Calculated properties

PBEsol predicts that the (010) surface of Al6P2As3Sb [#8] (12.1 Å film) has an IP of 5.26 eV. LDA predicts that an atomically thin sheet of ordered InTe0.5S0.5 (remark: doubtful) has an IP of 5.87 eV. PBEsol gives the (110) surface of ThSiO4 [I41/amd] (10.1 Å film) an IP of 7.06 eV. SCAN predicts that the (001) surface of yttrium niobate [#13] (10.5 Å film) has an IP of 7.48 eV. Measurements on GaP (F-43m) find an ionisation energy of 5.86 eV. PBE gives the (11-20) surface of wurtzite gallium phosphide (7.8 Å film) an IP of 5.55 eV. r2SCAN predicts that the (110) surface of beta-thorium tetrachloride (17.9 Å film) has an IP of 8.54 eV. BLYP gives the (10-10) surface of wurtzite aluminum phosphide (10.0 Å film) an IP of 5.47 eV. LDA gives a sheet of brucite MgH2O2 [P-3m1] (2 layers) an IP of 4.58 eV. PBE gives Al_B in a sheet of boron arsenide (1 in 16) an IP of 5.12 eV. PBE0@PBE gives the (0001) surface of β-silicon nitride (5.9 Å film) an IP of 7.43 eV. LDA predicts that the (110) surface of ordered Sn0.5Ge0.5O2 [#109] (9.2 Å film) has an IP of 8.35 eV. PBE predicts that the (100) surface of FeCeSi [#129] (4.0 Å film) has an IP of 3.22 eV.